Calculated properties

Calculations on UPd2Sn3 in P6/mmm with DFT-r2SCAN (remark: not the ground state) yield a net magnetic moment μ of 0.53 μB/atom.
With DFT (LDA), we obtain for Fe6CdSi in R-3m a net magnetic moment μ of 1.58 μB/atom.
With DFT-PBEsol, we obtain for Mn3Co4Al in Cmmm (+2.25% (001) biaxial strain, out-of-plane dimension fixed) a net magnetic moment μ of 1.51 μB/atom.
With DFT-r2SCAN, we obtain for CrPt5 in Pm (+2.4% [010] uniaxial strain, lateral dimensions fixed) a net magnetic moment μ of 0.00 μB/atom.